Crystal	Space group	Case	Functional	Result	lab value
cubic Li2 Na1	No. 227	-	DFT (r2SCAN)	magnetic moment 0.00 μB per atom	-
trigonal Ge1 Li1 Ni4 Sn4	No. 156	-	DFT (r2SCAN)	density 7.66 g/cm³; energy above competing phases 41 meV/atom; cohesive energy 3.91 eV/atom; states at Fermi level 0.37 per eV per atom	-
tetragonal N2 Y1 Zr1	No. 141	-	DFT (r2SCAN)	magnetic moment 0.00 μB per atom	-
tetragonal Au1 Ba1 Sn3	No. 129	-	isotropic Eliashberg theory in PBEsol	superconducting temperature by isotropic Eliashberg theory 0.1 K	-
NaMo6Se2S6	R-3	no spin	DFT (r2SCAN)	volume 19.3 Å³ per atom	-
orthorhombic K1 N1 O2	No. 44	-	hybrid DFT (HSE06)	calculated least direct gap 4.62 eV	-
BaPtSn3	I4mm	-	DFT (PBEsol)	phonon-limited resistivity at 300 K 20.8 μΩ cm	-
orthorhombic Li2 O3 Ti1	No. 36	-	DFT (r2SCAN)	static dielectric constant 7.2	Li2 O3 Ti1 (C2/c): static permittivity 22 (ceramic, microwave frequency)